1. Pt₆Ca₃B₂Si (space group C2/m), neutral Ca vacancy (V_Ca) (20-fold site), 36-atom cell, from the pure elements: r²SCAN formation energy 2.1 eV
2. AlIn₆P₆As (space group R3m), neutral In vacancy (V_In) (site 4 of 6), 42-atom cell, from the pure elements: SevenNet-l3i5 (machine-learned potential) formation energy 3.3 eV
3. RuLa₂Si (space group R3m), neutral Ru self-interstitial (Ruᵢ), 28-atom cell, from the pure elements: rev-vdW-DF2 (remark: doubtful: it includes the strain energy of another functional's geometry) formation energy -0.1 eV
4. PdRhCa₂N (space group P4/mmm), neutral Pd antisite on the Ca site (Pd_Ca), 40-atom cell, from the pure elements: HSE06 (remark: doubtful: it includes the strain energy of another functional's geometry) formation energy 2.0 eV
5. Mo₂TlO₂Cl₇ (space group Pmmn), neutral Cl vacancy (V_Cl) (site 1 of 3), 24-atom cell, from the pure elements: rev-vdW-DF2 formation energy 2.2 eV
6. AlGaPSb (space group P3m1), neutral Sb antisite on the P site (Sb_P) (site 1 of 3), 48-atom cell, from the pure elements: MS-PBEl (remark: doubtful: it includes the strain energy of another functional's geometry) formation energy 0.7 eV
7. TiBaO₃ (space group Pm), neutral Ba vacancy (V_Ba), 30-atom cell, from the pure elements: SevenNet-l3i5 (machine-learned potential) formation energy 8.5 eV
8. Sn₄PbTe₅ (space group C2/m), neutral Pb self-interstitial (Pbᵢ), 30-atom cell, from the pure elements: r²SCAN formation energy 1.9 eV
9. ordered ZnS₀.₂₅Se₀.₇₅ (space group Cm), neutral S antisite on the Se site (S_Se) (site 2 of 3), 32-atom cell, from the pure elements: vdW-DF3-opt1 (remark: doubtful: it includes the strain energy of another functional's geometry) formation energy -0.4 eV
10. W₃Ta₁₃ (space group Amm2), neutral O interstitial (Oᵢ), 32-atom cell, Ta-rich: r2SCAN+D3(BJ)-ATM (remark: doubtful: it includes the strain energy of another functional's geometry) formation energy -4.1 eV
11. Al₅Ni₂Co₂Ir (space group P4mm), neutral Ir antisite on the Ni site (Ir_Ni) (next to 8 Al, 1 Co, 1 Ir and 4 Ni), 40-atom cell, from the pure elements: r²SCAN formation energy -0.6 eV
12. Al₃Ga₃PAs₅ (space group Pm), neutral Al vacancy (V_Al) (site 3 of 3), 24-atom cell, from the pure elements: r²SCAN (remark: doubtful) formation energy 4.4 eV
13. TiZr₂SiO₈ (space group Cmm2), neutral Ti vacancy (V_Ti), 48-atom cell, from the pure elements: r²SCAN formation energy 15.1 eV
14. ZnCdMgS₃ (space group Cm), neutral S vacancy (V_S) (next to 2 Cd, 1 Mg and 1 Zn), 36-atom cell, from the pure elements: HSE06 (remark: doubtful: it includes the strain energy of another functional's geometry) formation energy 3.2 eV
15. Ba2Zn3In2 (space group C2/m), neutral Zn vacancy (6-fold site), 28-atom cell, from the pure elements: HSE06 (remark: doubtful: it includes the strain energy of another functional's geometry) formation energy 0.5 eV
16. Ga₂Ti₆N (space group P4/mmm), neutral B interstitial (Bᵢ), 36-atom cell, from the pure elements: PBEsol (remark: doubtful: the cell's symmetry or starting geometry may have kept it from a lower structure) formation energy 0.5 eV